Calculated properties

Formula; Space group; Functional; CBM effective mass [m₀]
Ca1 O2 Zn1; P3₁21; EV93; 0.42